Computed values

compound & symmetry & functional & width of the transparency window above the lowest plasmon [eV] & photon-energy span of the hyperbolic band [eV] & CIE 1976 a,b chroma & lightness in CIE L*a*b* colour space & color coordinate a* & b* \\
\hline
CaB2C6 & P6/mmm & DFT-r2SCAN & 0.04 & 1.02 & 5 & 76 & -1 & -5 \\
LiPd2Al4 & R-3m & DFT-r2SCAN & 0.00 & 0.00 & 39 & 78 & 27 & 28 \\
Hf4C2NCl2 & P-3m1 & r²SCAN+rVV10 & 0.00 & 0.56 & 27 & 65 & 25 & -10 \\
AcHfO3 & Pm-3m & DFT-r2SCAN & 0.31 & 0.00 & 95 & 85 & 4 & 95 \\